Computed values

silicon (Si), cadmium at a substitutional site, charge +1, spin 3/2, about Td symmetry, nucleus: Si with 4 Si at 2.35 to 2.36 Å, 5.97 Å from the atom with the most spin, mean of 12 alike; PBEsol on HSE06 geometries (remark: the isotropic part lacks core polarization); isotropic ²⁹Si hyperfine parameter A_iso: -3.97 MHz; silicon-29 dipolar hyperfine coupling constant (A∥ − A_iso)/2: -1.44 MHz